First-principles data

HSE06 run on diamond cubic Si in Fd-3m, interstitial Ti, in its lowest form at each charge (remark: a charge isn't stable at this strain) finished: transition level above the valence band top at +2% biaxial strain in the (001) plane in the most favourable orientation (+1/0) = 0.821 eV